ZrC (Fm-3m), interstitial Pt by optB86b-vdW on r2SCAN geometries (remark: not checked against measurements; it pushes an atom of C off its site) -> Pt defect formation energy (reference: elemental bulk Pt) 5.93 eV
interstitial W in amorphous GeSe, charge state q = 0, lowest-energy site per supercell, averaged over supercells by HSE06 on r2SCAN geometries (remark: not checked against measurements; a learned potential made the glass) -> insertion energy relative to an isolated W atom -6.53 eV
TaC (#225), bound P–vacancy pair, with the vacancy on the C site,, P neighboring 6 Ta, incl. C vacancy formation, μ_P from P2(g), μ_C from pure C by r2SCAN+rVV10 on rescaled r2SCAN geometries (remark: not checked against measurements) -> dissolution energy neglecting zero-point vibrations 1.06 eV, heat of solution with the ZPE correction calculated in r2SCAN 1.11 eV
interstitial Ir in amorphous InGaZnO4, charge q = +3, E_F − E_VBM = E_g/2, mean of the per-cell minimum-energy sites by r2SCAN+rVV10 on r2SCAN geometries (remark: not checked against measurements; a learned potential made the glass; charge or spin leaves the guest in some cells) -> solution energy with respect to elemental bulk Ir 0.27 eV, insertion energy relative to an isolated Ir atom -7.31 eV
TiB2 (#191), Zr_Ti defect by r2SCAN (remark: not checked against measurements; may not be converged with the cell's size) -> heat of solution of zirconium (references: bulk Zr and bulk Ti) 0.75 eV
ZrB2 (#191), Fe_B defect, rich limits from the elemental reference phases or the onset of spontaneous vacancy formation, neglecting secondary compound phases by r2SCAN (remark: not checked against measurements; may not be converged with the cell's size) -> solution energy of Fe under Zr-rich conditions, relative to bulk Fe 2.69 eV, solution energy of Fe under B-rich conditions, relative to bulk Fe 4.28 eV
WSi2 (#139), bound P–vacancy pair, with the vacancy on the W site,, P coordinated by 7 Si and 1 W, vacancy formation energy included, P referenced to P2 gas and removed W to elemental W by r2SCAN (remark: not checked against measurements; vacancy energies converge slowly with the cell's size in this crystal) -> dissolution energy neglecting zero-point vibrations 4.47 eV, E_sol (with ZPE) 4.50 eV
an extra Li atom in amorphous W39Si23N38, relaxed from the largest voids, mean over sites by PBEsol on r2SCAN geometries (remark: not checked against measurements; a learned potential made the glass; the glass settled further at some sites) -> solution energy with respect to elemental bulk Li -1.37 eV
AlSc (#221), Cu_Al defect, rich limits from the elemental reference phases or the onset of spontaneous vacancy formation, neglecting secondary compound phases by PBEsol on r2SCAN geometries (remark: not checked against measurements) -> solution energy of Cu under Sc-rich conditions, relative to bulk Cu -0.50 eV, solution energy of Cu under Al-rich conditions, relative to bulk Cu 0.44 eV
NiSi (#62), bound Br–vacancy pair, with the vacancy on the Si site,, Br coordinated by 6 Ni and 2 Si, vacancy formation energy included, Br from HBr releasing H2, removed Si referenced to elemental Si by r2SCAN (remark: not checked against measurements) -> dissolution energy neglecting zero-point vibrations 3.72 eV, E_sol (with ZPE) 3.73 eV
CoSi2 (#225), Re_Si defect by RPBE on r2SCAN geometries (remark: not checked against measurements) -> heat of solution of rhenium (references: bulk Re and bulk Si) 0.74 eV
IrO2 (#136), Au_O defect, rich limits from the elemental reference phases or the onset of spontaneous vacancy formation, neglecting secondary compound phases by optB86b-vdW on r2SCAN geometries (remark: not checked against measurements) -> solution energy of Au under Ir-rich conditions, relative to bulk Au 5.69 eV, solution energy of Au under O-rich conditions, relative to bulk Au 7.11 eV
NbN (#187), Sb_i defect by optB86b-vdW on r2SCAN geometries (remark: not checked against measurements; it pushes an atom of N off its site) -> Sb defect formation energy (reference: elemental bulk Sb) 13.23 eV
Ni2Al3 (P-3m1), Mo on Ni's site, rich limits set by the pure elements or spontaneous vacancies, ignoring other compounds by r2SCAN (remark: not checked against measurements) -> solution energy of Mo under Ni-rich conditions, relative to bulk Mo 3.34 eV, solution energy of Mo under Al-rich conditions, relative to bulk Mo 1.75 eV
WC (#187), Au_W defect, rich limits from the elemental reference phases or the onset of spontaneous vacancy formation, neglecting secondary compound phases by PBEsol on r2SCAN geometries (remark: not checked against measurements) -> solution energy of Au under W-rich conditions, relative to bulk Au 5.42 eV, solution energy of Au under C-rich conditions, relative to bulk Au 4.93 eV
MoP (P-6m2), Be on Mo's site, rich limits set by the pure elements or spontaneous vacancies, ignoring other compounds by optB86b-vdW on r2SCAN geometries (remark: not checked against measurements) -> solution energy of Be under Mo-rich conditions, relative to bulk Be 2.63 eV, solution energy of Be under P-rich conditions, relative to bulk Be 1.26 eV
an extra Ni atom in amorphous SiO2 of ordinary density, built by bond switching, charge +1, Fermi level at mid-gap, mean over cells' lowest sites by r2SCAN+rVV10 on r2SCAN geometries (remark: not checked against measurements; the glass is a bond-switching model) -> solution energy with respect to elemental bulk Ni 2.35 eV, insertion energy relative to an isolated Ni atom -2.50 eV
extra Sr atom in amorphous sp²-bonded BN, charge q = +2, E_F − E_VBM = E_g/2, mean of the per-cell minimum-energy sites by HSE06 on r2SCAN geometries (remark: not checked against measurements; the glass is a bond-switching model; the glass settled further in some cells) -> insertion energy relative to an isolated Sr atom -4.23 eV
Re (#194), Sc_Re defect by optB86b-vdW on r2SCAN geometries (remark: not checked against measurements) -> Sc defect formation energy (reference: elemental bulk Sc) 1.05 eV
HfB2 (#191), F_i defect, most favorable position, F surrounded by 3 Hf and 8 B atoms, supplied by HF decomposition with H2 evolution by r2SCAN+rVV10 on rescaled r2SCAN geometries (remark: not checked against measurements) -> dissolution energy neglecting zero-point vibrations 5.82 eV, heat of solution with the ZPE correction calculated in r2SCAN 5.81 eV
HfC (#225), Au_i defect by RPBE on r2SCAN geometries (remark: not checked against measurements; it pushes an atom of C off its site) -> Au defect formation energy (reference: elemental bulk Au) 7.49 eV
densified a-SiO2 with one extra Ga atom, charge q = +3, E_F − E_VBM = E_g/2, mean of the per-cell minimum-energy sites by PBEsol on r2SCAN geometries (remark: not checked against measurements; the glass is a bond-switching model) -> solution energy with respect to elemental bulk Ga 5.38 eV, insertion energy relative to an isolated Ga atom 2.32 eV
TaN (#189), Cu_i defect by optB86b-vdW on r2SCAN geometries (remark: not checked against measurements; may not be converged with the cell's size; it pushes an atom of N off its site) -> Cu defect formation energy (reference: elemental bulk Cu) 6.78 eV
Hf (#194), C–vacancy complex, 6 Hf in the C coordination shell, counting the energy to form the vacancy, C chemical potential set by diamond by PBEsol on rescaled r2SCAN geometries (remark: not checked against measurements; a site further from the vacancy may bind it more) -> dissolution energy neglecting zero-point vibrations 0.62 eV